First-principles data

## gas-phase dissociation NiCl2(thf)⁺ (in loosely held pieces) → NiCl2 + THF⁺, thf: tetrahydrofuran
ωB97M-V//ωB97X-D3(BJ) results
remark: not checked against measurements; DFT may falsely share the charge between the ion's pieces
dissociation energy at 0 K: 1.72 eV

## gas-phase dissociation of the loosely bound NH2I⁻ complex into NH2⁻ and I
ωB97M-V//ωB97X-D3(BJ) results
remark: not checked against measurements
dissociation energy at 0 K: 2.60 eV

## gas-phase dissociation GeH2(OMe2)⁺ → GeH2⁺ (as loosely held pieces) + Me2O
ωB97M-V//ωB97X-D3(BJ) results
remark: not checked against measurements
dissociation energy at 0 K: 2.07 eV

## the gas-phase dissociation GeCl2(NH2)⁺ → GeCl2⁺ + NH2
ωB97M-V//ωB97X-D3(BJ) results
remark: not checked against measurements
dissociation energy at 0 K: 4.03 eV

## gas-phase dissociation MoCpH(CO)2⁺ → MoCpH(CO) + CO⁺
ωB97M-V//ωB97X-D3(BJ) results
remark: not checked against measurements
dissociation energy at 0 K: 9.08 eV

## the gas-phase dissociation Ta(NEt2)⁺ (rearranged) → Ta + NEt2⁺ (rearranged)
ωB97M-V//ωB97X-D3(BJ) results
remark: not checked against measurements; a ground state's spin is unsure; an atom's spin-orbit lowering may be too small
dissociation energy at 0 K: 2.00 eV

## separation of the isolated, weakly bound cluster anion BH2(OH2)⁻ into BH(OH2) and H⁻
ωB97M-V//ωB97X-D3(BJ) results
remark: not checked against measurements; a structure keeps a stray imaginary mode
dissociation energy at 0 K: 6.49 eV

## gas-phase dissociation nacnac⁺ (rearranged) → CH3NCCHC(CH3)NCH3⁺ + CH3, parent molecule: the neutral radical of the N,N'-dimethyl-2,4-pentanediiminato ligand
ωB97M-V//ωB97X-D3(BJ) results
remark: not checked against measurements
dissociation energy at 0 K: 4.60 eV